With r2SCAN, we obtain for La2Pd12Si7 (P-3) an atomic volume of 16.2 Å³/atom. Calculations on tetragonal NdPd3H4 (P-4n2) with r2SCAN+rVV10 (remark: 4f moments left out) yield a magnetic moment per atom of 0.00 μB/atom.